Simulation summary

Q: What does optB88-vdW//r²SCAN+rVV10 give for the reaction OH* + BuPO3H2 → O2P(OH)Bu* + H2O (BuPO3H2 = butylphosphonic acid) on TiN(111) surface with a full O monolayer at bulk-continuation N sites, one in three O present as O-H (0.93 nm² cell) (remark: not checked against measurements)?
A: The reaction energy between isolated reactants and isolated products is -0.61 eV.

Task: estimate the RPBE//r²SCAN+rVV10 result for the etch step (*Ge)(*GeF)(*Si)SiF → the surface without it + SiF2(g) (SiF2 leaving, with its neighbour's F) on 2×1-reconstructed Si₀.₅Ge₀.₅(100) surface, one F per dimer atom (at a site where one Si atom starts bonded to F at 1.59, Si at 2.36, Ge at 2.39, Ge at 2.47 Å, 1.22 nm² cell) (remark: r2SCAN+rVV10 missed its lab check on desorption; for the first to leave a perfect terrace; one random arrangement of the alloy; other bonds change too).
Answer: reaction energy including product desorption 1.82 eV

Q: What does RPBE//rev-vdW-DF2 give for the reaction Mo(CH2CHCHCH2)3* → Mo(CH2CHCHCH2)2(CH2CHCHCH)* + H* on Mo(110) (remark: this method puts whole depositions too far uphill)?
A: The energy of reaction with all species adsorbed separately is -1.14 eV.

Task: estimate the optB88-vdW//rev-vdW-DF2 result for *CCO → *C2 + *O over Co(0001) (remark: not checked against measurements).
Answer: energy of reaction with all species adsorbed separately 0.12 eV